r2SCAN gives a single H atom trapped in an O vacancy in amorphous InGaZnO$_{4}$, cooled at 270 K/ps (remark: a learned potential made the glass; not checked against measurements) a reaction energy per H for filling the vacancy with H from H$_{2}$(g), standard deviation over sites (q = 0 empty, q = +1 filled, E$_{F}$ at CBM) of 0.30 eV and a reaction energy per H for filling the vacancy with H from H$_{2}$(g), standard deviation over sites (q = +2 empty, q = +1 filled, E$_{F}$ at CBM) of 0.47 eV.